Computed values

When ScRhP in Pnma is calculated with r2SCAN+rVV10, for the best-conducting or the mean polarisation (remark: above a zero of ε1 at 0.79 eV that is too damped to count), the lowest plasmon resonance energy (max-conductivity or avg. polarization) is 19.77 eV.

We ran r2SCAN, for the best-conducting or the mean polarisation on magnesium zirconium nitride (Mg2ZrN2) in P-3m1 (remark: above a zero of ε1 at 2.47 eV that is too damped to count) and found that its lowest plasmon resonance energy (max-conductivity or avg. polarization) is 12.37 eV.

We ran PBEsol, for the best-conducting or the mean polarisation on La2Te in I4/mmm (wavelength: 633, thickness: 10) (remark: above a zero of ε1 at 2.70 eV that is too damped to count) and found that its lowest plasmon resonance energy (max-conductivity or avg. polarization) is 11.45 eV.

We ran r2SCAN, for the best-conducting or the mean polarisation on HfMnGe in P-62m (remark: above a zero of ε1 at 1.15 eV that is too damped to count) and found that its lowest plasmon resonance energy (max-conductivity or avg. polarization) is 18.43 eV.

We ran r2SCAN, for the best-conducting or the mean polarisation on Sc4Pt3Al16 intermetallic in P4/mmm (remark: above a zero of ε1 at 0.60 eV that is too damped to count) and found that its lowest plasmon resonance energy (max-conductivity or avg. polarization) is 16.16 eV.

When zirconium telluride (Zr3Te) in I-4 is calculated with r2SCAN, for the best-conducting or the mean polarisation (remark: above a zero of ε1 at 0.49 eV that is too damped to count), the lowest plasmon resonance energy (max-conductivity or avg. polarization) is 17.54 eV.

We ran r2SCAN, for the best-conducting or the mean polarisation on Zr6CuBi2 intermetallic in P-62m (remark: above a zero of ε1 at 0.82 eV that is too damped to count) and found that its lowest plasmon resonance energy (max-conductivity or avg. polarization) is 16.54 eV.

We ran r2SCAN, for the best-conducting or the mean polarisation on zirconium zinc nitride (Zr2ZnN) in P6_3/mmc (remark: above a zero of ε1 at 0.77 eV that is too damped to count) and found that its lowest plasmon resonance energy (max-conductivity or avg. polarization) is 15.10 eV.

When Nb6RhPd intermetallic in Pm-3 is calculated with r2SCAN, for the best-conducting or the mean polarisation (remark: above a zero of ε1 at 0.32 eV that is too damped to count), the lowest plasmon resonance energy (max-conductivity or avg. polarization) is 10.27 eV.

When Na3Cd4 intermetallic in Immm is calculated with r2SCAN+rVV10, for the best-conducting or the mean polarisation, the lowest plasmon resonance energy (max-conductivity or avg. polarization) is 7.87 eV.

When Zr3TiN4 in R-3m is calculated with r2SCAN, for the best-conducting or the mean polarisation, the lowest plasmon resonance energy (max-conductivity or avg. polarization) is 3.11 eV.

We ran r2SCAN, for the best-conducting or the mean polarisation on cobalt titanium sulfide (CoTi4S8) in C2/m (remark: above a zero of ε1 at 0.59 eV that is too damped to count) and found that its lowest plasmon resonance energy (max-conductivity or avg. polarization) is 20.98 eV.